Computed values

Nb8NiRu3 (space group C2/m) by r2SCAN+rVV10 (remark: doubtful: the cell and its end members may not have kept one structure) -> E$_{mix}$ (ref. Nb$_{2}$Ru and Nb$_{2}$Ni, both I4/mmm) 58.11 meV atom⁻¹